First-principles data

Ge3Y2 (space group P4/mbm) was studied in r²SCAN, where its permittivity at 633 nm (ε1) equals -8.1 and its permittivity at 633 nm (ε2) equals 25.
Within r²SCAN, YFe6Si6 (space group P6/mmm) is found to have a permittivity at 633 nm (ε1) of 4.7 and a permittivity at 633 nm (ε2) of 21.
Ti2CuZn (space group P4/mmm) was studied in r²SCAN, where its permittivity at 633 nm (ε1) equals 1.8 and its permittivity at 633 nm (ε2) equals 14.
Within r²SCAN, LaPtGe (space group P-6m2) is found to have a permittivity at 633 nm (ε1) of -4.6 and a permittivity at 633 nm (ε2) of 11.